With r2SCAN, we obtain for Na2AgBr3 (space group Immm) a low-frequency dielectric constant of 8.2.

With PBEsol, we obtain for Cd2Mg4Se5Te (space group P1) (+2% uniaxial strain parallel to [001]) a low-frequency dielectric constant of 8.5.

Calculations on CaPb2SSe2SrTe (space group Pm) with PBEsol yield a low-frequency dielectric constant of 28.4.

With PBEsol, we obtain for chalcopyrite N2NaP (space group I-42d) a low-frequency dielectric constant of 9.8.

Calculations on AlAuS2 (space group P63/mmc) with PBEsol+D3(BJ) yield a low-frequency dielectric constant of 10.7.

Calculations on CuLa3Se7Sn (space group P63) (ε_biax = +2.4% in the (0001) plane) with r2SCAN yield a low-frequency dielectric constant of 17.9.

With r²SCAN+D3(BJ)-ATM, we obtain for F5GaK2 (space group P4/mmm) a low-frequency dielectric constant of 5.9.

With PBEsol, we obtain for Cs2H4Sr (space group I4/mmm) a low-frequency dielectric constant of 12.7.

With r²SCAN+D4, we obtain for CsLiSeO4 (space group F-43m) a low-frequency dielectric constant of 6.1.

With PBEsol, we obtain for 6H-CSi (ε_biax = +1% in the (11-20) plane) a low-frequency dielectric constant of 10.7. In the lab, unstrained CSi (6H, P63mc) shows a static permittivity of 9.7.

Calculations on Cs3ClBr2 (space group P-3m1) with PBEsol yield a low-frequency dielectric constant of 5.8.

Calculations on S4SiTi (space group I41/amd) with r2SCAN (remark: doubtful) yield a low-frequency dielectric constant of 21.0.

With r²SCAN+D3(BJ)-ATM, we obtain for Al4SiC4 (space group P63mc) (+2.25% uniaxial strain along [11-20], other dimensions held) a low-frequency dielectric constant of 14.9.

With r2SCAN, we obtain for ordered Mg0.4Cd0.6S (space group R-3m) (ε_biax = -1% in the (10-10) plane) a low-frequency dielectric constant of 21.1.

With PBEsol, we obtain for HfNb2O7 (space group Pa-3) (at 2 GPa) a low-frequency dielectric constant of 10.9.

With r2SCAN, we obtain for AsCaCdH (space group P63mc) a low-frequency dielectric constant of 15.7.

Calculations on InNa2O4Y (space group P2/m) (in the Na2YBiO4 lattice) with PBEsol yield a low-frequency dielectric constant of 18.9.

Calculations on Sr2ZnO2Br2 (space group C2/m) (+1% biaxial strain in the (100) plane) with PBEsol yield a low-frequency dielectric constant of 12.3.

With r²SCAN+D3(BJ), we obtain for AuBa2O6Sc (space group Fm-3m) a low-frequency dielectric constant of 21.8.

With PBEsol, we obtain for AgAlCd2Se4 (space group I-4) (at 2 GPa) (remark: doubtful) a low-frequency dielectric constant of 10.4.

Calculations on LiNbO2 (space group P63/mmc) (-3% uniaxial strain along [11-20]) with PBEsol yield a low-frequency dielectric constant of 14.5.

Calculations on Ba2GaNbO6 (space group Fm-3m) (ε_biax = +3% in the (111) plane) with r2SCAN yield a low-frequency dielectric constant of 66.3.

Calculations on Ge2O6Zr (space group P-31m) with r²SCAN+D3(BJ)-ATM yield a low-frequency dielectric constant of 20.1.

With r2SCAN, we obtain for AlGe2O7Sc (space group C2) a low-frequency dielectric constant of 15.0.